Simulation summary

cubic Co2TaAl in Fm-3m, no. 225 was studied in r²SCAN, where its calculated density equals 10.45 g cm⁻³, its decomposition energy (negative if stable) equals -103 meV per atom, its atomization energy per atom equals 5.73 eV atom⁻¹ and its electronic density of states at the Fermi level N(EF) equals 0.19 per eV per atom.
rhombohedral Ni7Cu3 in R-3m, no. 166 was studied in r²SCAN, where its calculated density equals 9.27 g cm⁻³, its decomposition energy (negative if stable) equals 12 meV per atom, its atomization energy per atom equals 4.41 eV atom⁻¹ and its electronic density of states at the Fermi level N(EF) equals 0.92 per eV per atom.